DFT results

| formula | symmetry | functional | longitudinal sound speed of a polycrystal [km/s] | shear sound speed of a polycrystal [km/s] | Debye temperature from the elastic constants [K] |
|---|---|---|---|---|---|
| CaZnNF | R-3m | r2SCAN, from the elastic constants | 6.39 | 3.63 | 510 |
| barium gallium telluride BaGa2Te4 | Cccm | r2SCAN, from the elastic constants | 2.83 | 1.63 | 162 |
| P5S | Imm2 | r2SCAN, from the elastic constants | 4.62 | 2.86 | 300 |
| lithium metathiogermanate (Li2GeS3) | Cmc21 | r2SCAN, from the elastic constants | 4.92 | 2.59 | 313 |
| thallium gallium tin selenide TlGaSn2Se6 | P1 | r2SCAN+rVV10, from the elastic constants | 2.52 | 1.34 | 138 |
| RuRh3As12 | R-3 | r2SCAN, from the elastic constants | 5.69 | 3.26 | 403 |
| IrPS | Pmn21 | r2SCAN, from the elastic constants | 6.26 | 3.63 | 475 |
| NaCo2AuO4 | P-6m2 | r2SCAN+U, from the elastic constants | 5.97 | 3.20 | 483 |
| Ge2TeSe | R3m | r2SCAN+rVV10, from the elastic constants | 3.24 | 1.93 | 193 |
| titanium tin oxide TiSnO4 | Cmm2 | r2SCAN, from the elastic constants | 7.62 | 4.24 | 613 |
| Cs3SbTe3 | R3m | r2SCAN+rVV10, from the elastic constants | 2.23 | 1.26 | 116 |
| lutetium scandium nickel boride LuScNi2B8 | Amm2 | PBEsol, from the elastic constants | 8.05 | 4.87 | 771 |
| Li2RhAs | F-43m | r2SCAN, from the elastic constants | 4.93 | 2.44 | 332 |
| PbAlO(BO3) | Pnma | r2SCAN, from the elastic constants | 5.01 | 2.91 | 414 |
| Cl2NbS2 | C2/m | r2SCAN+rVV10, from the elastic constants | 3.98 | 2.31 | 243 |
| B2 AlPd | - | r2SCAN, from the elastic constants | 5.68 | 2.78 | 376 |
| Cs4CdP2 | R-3m | r2SCAN+rVV10, from the elastic constants | 2.44 | 1.24 | 115 |
| beryllium arsenide BeAs | P21/m | r2SCAN, from the elastic constants | 6.12 | 3.75 | 480 |
| La4PdTl12 | Im-3m | r2SCAN, from the elastic constants | 2.87 | 1.56 | 171 |
| Tm-Sc-Ni-Sn compound Tm3ScNi8Sn4 | Pm-3m | r2SCAN, from the elastic constants | 4.49 | 2.24 | 298 |
| gallium rhodium oxide GaRhO3 | P63/mmc | r2SCAN, from the elastic constants | 7.27 | 3.87 | 589 |
| barium lead tungsten oxide BaPbW2O8 | I-4 | r2SCAN, from the elastic constants | 3.62 | 1.67 | 221 |
| Al3ClGe3O12Tl4 | P-43n | r2SCAN, from the elastic constants | 4.55 | 2.20 | 275 |